First-principles data

1. Hf3MnCo8 (R3m, rhombohedral), neutral missing Co atom, Co-rich conditions: DFT (r2SCAN) formation energy 2.0 eV